PBEsol ΔSCF on r²SCAN+rVV10 geometries run on OH-terminated amorphous HfO2 (6.7 OH nm⁻²), C atom (in a molecule with no bond to the surface; bonded to 2 C; one of 2 alike) of intact adsorbed 3-hexyne, coverage 0.84 per nm² (remark: its lab check passed, but had no case like this; one small patch, and a learned potential made the glass) finished: binding energy E_b of the carbon 1s level with respect to the vacuum level of the surface without adsorbates (calibrated to one measured line) = 289.14 eV